First-principles data

| Crystal | Space group | Case | Method | Remark | Result |
|---|---|---|---|---|---|
| alpha-aluminum(III) oxide | No. 167 | interstitial nickel atom (Ni_i), charge -1, spin 1/2, about C1 symmetry, nucleus: O with 4 Al at 1.81 to 2.01 Å and 1 Ni at 2.22 Å, 2.22 Å from the atom with the most spin | HSE06 hybrid DFT | this charge is never the stable one | isotropic ¹⁷O hyperfine coupling a -206 MHz; axial ¹⁷O hyperfine coupling b (A∥ = a + 2b) -10.8 MHz; quadrupole coupling eQVzz/h of ¹⁷O 1.29 MHz; field-gradient asymmetry η 0.88; net spin on the atom (in its Voronoi cell) 0.088 electrons; net s spin on the atom (in its PAW sphere) 0.021 electrons |
| burnt lime | No. 225 | under uniaxial tension along [111], all other stress components relaxed | r2SCAN meta-GGA | past the first instability in r2SCAN | transverse strain (along [1-10], at 20% tensile strain) -1.9 %; transverse strain (along [1-10], at 22.5% tensile strain) -1.7 %; transverse strain (along [1-10], at 25% tensile strain) -1.5 %; transverse strain (along [1-10], at 27.5% tensile strain) -1.1 %; transverse strain (along [1-10], at 30% tensile strain) -0.7 %; transverse strain (along [1-10], at 32.5% tensile strain) -0.4 % |